Computed values

PBE0 gives Sc4ZnMgO8 [F-43m] (+2.4% strain along the [001] axis, no transverse cell relaxation) a theoretical smallest direct gap of 6.019 eV. PBE+U gives AlGd2Mg2 [Fdd2] a largest spin moment on one atom of 7.140 μB. DFT-PBE predicts that Cu3AgO2 [R-3m] has a volume of 15 Å³ per atom. DFT-PBE predicts that TaPO [P21/c] has an energy of formation of -1.4 eV per atom. PBE0@PBE predicts that AlGa2AsSb2 [Imm2] (ε_biax = -2% in the (001) plane) has a theoretical smallest direct gap of 1.569 eV. DFT-PBEsol gives an ultrathin sheet of CrWSn2S8 (+1.5% in-plane biaxial strain) a mean distance to the nearest neighbour of 2.285 Å, a height between the outermost atoms of 8.889 Å, a shortest distance from Sn to its first shell of neighbours of 2.500 Å and a longest distance from Sn to its first shell of neighbours of 2.524 Å. SevenNet-l3i5 (machine-learned potential) predicts that Zr2NTe [Pmm2] has a lowest optical phonon at the zone centre (negative if imaginary) of 86.71 cm⁻¹. Stillinger-Weber (force field) gives Zn5S4Te [I-4m2] (+1.5% biaxial (001) strain at constant perpendicular cell length) an energy relative to the unstrained cell of 6.483 meV/atom and a mean in-plane stress, positive in tension of 3.063 GPa. DFT-PBEsol predicts that Li3NaH4 [Pmmm] (ε_biax = -0.75% in the (100) plane) has a theoretical band gap of 3.2 eV. DFT (LDA) predicts that Al4RhCo3 [Im-3m] (fixed Ru3RhAl4 cell) has a net moment of 0.0 μB per atom. DFT-PBEsol gives InAl3O6 [C2/m] (remark: doubtful) a volume of 11 Å³ per atom. DFT-PBEsol gives Co3N4 [Fd-3m] (fixed Co3O4 cell) (remark: doubtful) a mean distance to the nearest neighbour of 1.855 Å and a mean distance from the N site to its 4 nearest neighbours of 1.913 Å. MACE-MPA-0 (machine-learned potential) gives Ti3SrBa2O9 [P4/mmm] a volume of 13 Å³ per atom. optB88-vdW gives SnAgMgLi [F-43m] a bulk modulus of 54 GPa. DFT-PBEsol gives Ti2SiGe [P2/m] a density of states within about 0.2 eV of the Fermi level of 0.559 states/eV per atom. r²SCAN+rVV10 predicts that NbVCB [R3m] (+2% strain applied along the [0001] axis) has a density of states within about 0.2 eV of the Fermi level of 0.464 states/eV per atom, a mean Fermi velocity of 3.888 10⁵ m/s, an energy relative to the unstrained cell of 4.793 meV/atom and a uniaxial stress, positive in tension of 7.482 GPa.